{"formula": "AlIr", "sg": "Pm3̄m", "case": "helium trapped by the iridium vacancy", "xc": "PBEsol on rescaled r2SCAN geometries", "remark": "not checked against measurements; the real crystal is probably full of vacancies, unlike this ideal one", "base-10 logarithm of the number of vacancies per host atom needed to bind half of the helium atoms at 100 °C": -57.3, "base-10 logarithm of the number of vacancies per host atom needed to bind half of the helium atoms at 400 °C": -31.6, "base-10 logarithm of the number of vacancies per host atom needed to bind half of the helium atoms at 800 °C": -19.7}